According to r2SCAN+D3(BJ), CuV3O8 [C2/m] (-0.5% biaxial strain in the (010) plane) (remark: doubtful: the gap is so narrow that the bands may be crossed or inverted) has a calculated band gap of 0.1 eV.

At the HSE06 level, rhombohedral AuLiKAs [R3m, No. 160] (constrained to the KLiTlAs lattice) shows a calculated band gap of 0.0 eV.